First-principles data

Q: What does LDA give for monoclinic Sn$_{3}$Ge$_{5}$Se$_{7}$Te in Pm (remark: without LO-TO splitting)?
A: The maximum zone-center phonon frequency (no LO-TO splitting) is 211 cm^-1.

Q: What does PBE give for VHfCN in P4/mmm?
A: The unit-cell parameter a is 3.157 Å, the cell length c is 4.318 Å, the crystal density is 9.860 g/cm³, the average distance from each atom to its closest neighbor is 2.159 Å, the shortest center-to-vertex distance in the C coordination polyhedron is 2.159 Å and the longest C bond length in the first coordination shell is 2.232 Å.

Task: estimate the PET-MAD-S 1.6 (machine-learned potential) result for Ga3AlAs2Bi2 in Pm (+1% biaxial strain in the (001) plane).
Answer: mean atomic volume 28 Å3/atom

Task: estimate the GW (G0W0 from PBEsol) result for trigonal ordered ZnS$_{0.5}$Se$_{0.5}$ in P3m1.
Answer: theoretical bandgap 2.6 eV

Q: What does SevenNet-l3i5 (machine-learned potential) give for cubic MgZnSc$_{4}$O$_{8}$ in F-43m (uniaxial strain ε = -1.2% along [001])?
A: The ΔE vs. the undeformed cell is 0.754 meV/atom and the σ (uniaxial, tension positive) is -1.624 GPa.

Task: estimate the PBE result for monoclinic Sr$_{2}$ScTaO$_{6}$ in C2/m (remark: doubtful).
Answer: hole effective mass (harmonic mean over directions) 2.012 m_0

Q: What does rev-vdW-DF2 give for trigonal HgZnSeTe in P3m1 ((11-20)-plane biaxial strain: -1.5%)?
A: The mean atomic volume is 30 Å3/atom.

Task: estimate the PBEsol result for PdNi6Al in P4/mmm (-0.8% biaxial strain in the (001) plane).
Answer: ε$_{⊥}$ (normal to the (001) plane) 1.040 %

Measurements on Te (hexagonal A8, P3121) at ambient pressure find a = 4.456, c = 5.927 Å (293 K). Measurements on Te (metallic, P3121) at ambient pressure find a density of 6.25 g/cm³ (293 K).
Task: estimate the PBE+D3(BJ) result for t-Te (pressurized to 1 GPa).
Answer: unit-cell parameter a 4.253 Å, cell length c 5.974 Å, crystal density 6.794 g/cm³, average distance from each atom to its closest neighbor 2.920 Å, shortest center-to-vertex distance in the Te coordination polyhedron 2.920 Å and longest Te bond length in the first coordination shell 2.920 Å

Q: What does PBE+D2 give for GeSi5 in P3m1?
A: The theoretical bandgap is 0.6 eV.

Task: estimate the MACE-MPA-0+D3(BJ) (machine-learned potential) result for alpha-KHF$_{2}$ in I4/mcm (uniaxial strain ε = +0.75% along [110]).
Answer: ΔE vs. the undeformed cell 0.150 meV/atom and σ (uniaxial, tension positive) 0.461 GPa

Task: estimate the PBE result for H2SnMoO6 in R-3.
Answer: mean atomic volume 9 Å3/atom

Task: estimate the optB88-vdW result for Sr2IrNiO6 in I4/m (at 8 GPa).
Answer: N(E$_{F}$) 0.329 states/eV per atom, spin polarisation near the Fermi level 30.88 % and highest spin magnetic moment among all atomic sites 1.610 μB

Task: estimate the PBEsol result for VCuBr2F in P2/m.
Answer: net magnetic moment μ 0.6 μB/atom

Q: What does PBE+D3(BJ) give for monoclinic HfSnS$_{4}$ in P2/m (+3% equibiaxial strain in (100), other strain components zero)?
A: The lowest ω$_{opt}$(Γ) (< 0 if imaginary) is 44.38 cm^-1.

Task: estimate the MACE-MPA-0+D3(BJ) (machine-learned potential) result for KYHf2O6 in I-42m.
Answer: heat of formation -3.5 eV atom⁻¹

Task: estimate the PBEsol result for orthorhombic TiWO$_{5}$ in Pmn2$_{1}$ (+1% equibiaxial strain in (010), other strain components zero).
Answer: average distance from each atom to its closest neighbor 1.808 Å, shortest center-to-vertex distance in the W coordination polyhedron 1.765 Å and longest W bond length in the first coordination shell 2.090 Å

Q: What does HSE06 give for tetragonal Sr$_{2}$PbTi$_{3}$O$_{9}$ in P4/mmm (pressurized to 4 GPa)?
A: The theoretical bandgap is 3.2 eV.

Task: estimate the PBE+D3(BJ) result for a sheet of SnGeSeTe (uniaxially strained in-plane by -1.6%, normal to a shortest lattice vector).
Answer: ΔE vs. the undeformed cell 0.637 meV/atom and σ$_{2D}$ (uniaxial, tensile positive) -0.266 N/m

Task: estimate the GFN1-xTB (tight binding) result for trigonal Si$_{3}$Ge$_{2}$Sn in P3m1 ((10-10)-plane biaxial strain: -1.2%).
Answer: mean atomic volume 24 Å3/atom

Q: What does PET-OMAD-S (machine-learned potential) give for a sheet of GeSnS2Se2 (-1.2% uniaxial strain along a shortest lattice vector)?
A: The ΔE vs. the undeformed cell is 1.045 meV/atom and the σ$_{2D}$ (uniaxial, tensile positive) is -0.751 N/m.

Q: What does PBE give for CeCu₂Ge₂ in I4/mmm (biaxial ε∥ = +2.25%, (001) plane)?
A: The net magnetic moment μ is 0.1 μB/atom.

Q: What does PBEsol give for SrGa2Se4 in Cccm (+1.2% biaxial strain in the (010) plane)?
A: The hole effective mass (harmonic mean over directions) is 0.657 m_0, the ΔE vs. the undeformed cell is 1.639 meV/atom and the direction-averaged in-plane stress σ$_{ip}$ (positive for tension) is 0.911 GPa.

Experimentally, SiC (α, P63mc) at ambient pressure has an electron mass of 0.6 m_e (averaged effective mass).
Q: What does GFN1-xTB (tight binding) give for SiC in P3m1 (at 4.5 GPa)?
A: The effective mass of electrons is 0.60 m_0.